Calculated properties

With PBE, we obtain for a B substitutional on C in hexagonal Mo2NbCN2 (space group #187) (on 1 of 4 sublattice sites) an average DOS within approximately ±0.4 eV of the Fermi level of 0.207 states/eV per atom.
Calculations on neutral Sb on the Cu site (site 1 of 2) in permingeatite (Cu3SbSe4) (simulation box of 32 atoms) with PBEsol yield an average DOS within approximately ±0.4 eV of the Fermi level of 0.404 states/eV per atom.
With PBEsol, we obtain for spinel Ni2ZnO4 an average DOS within approximately ±0.4 eV of the Fermi level of 0.553 states/eV per atom, a spin polarization near the Fermi level of 78.12 % and a highest spin magnetic moment among all atomic sites of 0.748 Bohr magnetons.
Calculations on neutral interstitial H in trigonal PtTe2 (space group #164) (simulation box of 27 atoms) with PBE yield an average DOS within approximately ±0.4 eV of the Fermi level of 0.379 states/eV per atom.